Computed values

Task: estimate the r²SCAN+rVV10 result for triclinic C<sub>14</sub>H<sub>18</sub>ClNO<sub>2</sub> (space group P-1, No. 2).
Answer: atomic volume 9.1 Å³ per atom